We ran r2SCAN+rVV10 on a shorted capacitor of polar (Pca21) HfO2 (001) between Mo(110) electrodes (8 cation planes thick, bcc Mo strained to fit the film, abrupt single-domain model, polarization counted from cubic fluorite, with 1/2 N added for each outermost cation at its top interface, polarized toward the top interface) (remark: not checked against measurements; includes any change in the interface's reconstruction) and found that its energy change from the stoichiometric interface (relative to N2 at 0 K, uncorrected) is -2.20 eV per N added.